Formula  Space group  System  Theory  Remark  Result
Al2SnTe  I-42d  -  DFT (PBEsol)  -  VRH shear modulus G 23.17 GPa; VRH Young's modulus 59.41 GPa; elastic constant C11 65.88 GPa; elastic constant C12 36.38 GPa; elastic constant C13 34.19 GPa
Zr6Cr3Ir2Pt  Cmmm  -  r2SCAN+rVV10  -  total magnetic moment per atom 0.2 Bohr magnetons per atom
Ca3AlN3  No. 123  -  hybrid DFT (HSE06)  -  atomic volume 16 Å3/atom
Zr2S3Se  Pm  -  rVV10  -  atomic volume 24 Å3/atom
Al4NP2As  No. 6  on the lattice of Ga4NP2As  GFN1-xTB (tight binding)  without LO-TO splitting  highest-frequency Γ mode without LO–TO splitting 411 1/cm
Ra2YMoO6  No. 225  +1.5% biaxial strain in the (001) plane  DFT (PBEsol)  -  atomic volume 15 Å3/atom
Al2B2P3As  P3m1  -  DFT (r2SCAN)  -  wavenumber of the lowest-lying optical phonon at the Brillouin zone centre (negative if imaginary) 70.06 1/cm
LuCoPO  No. 129  +1.5% biaxial strain in the (001) plane  r2SCAN+rVV10  -  total magnetic moment per atom 0.1 Bohr magnetons per atom